Calculated properties

monoclinic TaMoN (space group Cm) was studied in GGA-PBEsol, where its cell length a equals 5.098 angstrom, its cell parameter along the b axis equals 2.935 angstrom and its unit cell dimension c equals 5.281 angstrom.

A Cl substitutional on S in monoclinic ordered GeS0.25Se0.75 (space group P2_1) (1 in 4) was studied in r²SCAN+rVV10, where its cell length a equals 7.457 angstrom, its cell parameter along the b axis equals 4.529 angstrom, its unit cell dimension c equals 11.48 angstrom, its average of the 3 shortest interatomic distances from the doping site equals 2.784 angstrom and its volume change per atom equals -0.523 %.

Within HSE, Sr substituting for Cd in CdAs2 (space group I4122) (1 in 16) is found to have a cell length a of 8.106 angstrom, a unit cell dimension c of 4.744 angstrom, an average of the 4 shortest interatomic distances from the doping site of 2.987 angstrom and a volume change per atom of 1.869 %.

A Cu substitutional on Ag in orthorhombic AgGaSeTe (space group I2_12_12_1) (12.5% Cu) was studied in HSE, where its cell length a equals 6.087 angstrom, its cell parameter along the b axis equals 6.261 angstrom, its unit cell dimension c equals 11.57 angstrom, its average of the 4 shortest interatomic distances from the doping site equals 2.593 angstrom and its volume change per atom equals -1.400 %.

An As substitutional on P in tetragonal Zn2SnSiP4 (space group I-4) (1 in 16) was studied in r²SCAN, where its cell length a equals 5.528 angstrom, its unit cell dimension c equals 10.92 angstrom, its average of the 4 shortest interatomic distances from the doping site equals 2.453 angstrom and its volume change per atom equals 0.747 %.

A Se substitutional on N in trigonal CaMg2N2 (space group P-3m1) (1 in 12) was studied in r²SCAN, where its cell length a equals 3.586 angstrom, its unit cell dimension c equals 6.217 angstrom, its average of the 4 shortest interatomic distances from the doping site equals 2.532 angstrom and its volume change per atom equals 5.905 %.

Within r²SCAN, a Sn substitutional on Ta (site 2 of 2) in orthorhombic HfTa2NbC4 (space group Pmm2) (1 in 8) is found to have a cell length a of 3.199 angstrom, a cell parameter along the b axis of 4.524 angstrom, a unit cell dimension c of 6.408 angstrom, an average of the 6 shortest interatomic distances from the doping site of 2.288 angstrom and a volume change per atom of 1.204 %.

Within HSE06+D3, CdI2 (space group P-3m1) is found to have a cell length a of 4.276 angstrom, a unit cell dimension c of 35.27 angstrom, a density of 5.446 g/cc, a mean nearest-neighbour distance of 3.001 angstrom and an average spacing between adjacent layers of 7.054 angstrom. Experiment gives CdI2 (α (C6), P-3m1) a density of 5.67 g/cm³.

Within r²SCAN, tetragonal In2GaAlSb4 (space group P-4m2) is found to have a cell length a of 4.492 angstrom and a unit cell dimension c of 25.43 angstrom.

An As substitutional on Te (next to 3 Hf) in a sheet of Hf3SnSe6Te2 (1 in 6) was studied in r²SCAN, where its cell length a equals 3.810 angstrom, its cell parameter along the b axis equals 13.40 angstrom, its thickness between the outermost atoms equals 3.535 angstrom, its average of the 3 shortest interatomic distances from the doping site equals 2.620 angstrom and its relative variation of the area per atom equals -0.966 %.

Within r²SCAN+rVV10, tetragonal CrPO5 (space group P4/n) is found to have a cell length a of 5.863 angstrom, a density of 3.552 g/cc, a mean nearest-neighbour distance of 1.535 angstrom and an average spacing between adjacent layers of 4.433 angstrom.

A vanadium substitutional on Zn (4-fold site) in hexagonal Zn2Mo3O8 (space group P6_3mc) (1 in 4) was studied in r²SCAN (remark: doubtful: a label or description may not fit the structure that was computed), where its cell length a equals 5.749 angstrom, its unit cell dimension c equals 10.47 angstrom, its average of the 4 shortest interatomic distances from the doping site equals 1.861 angstrom and its volume change per atom equals 0.124 %.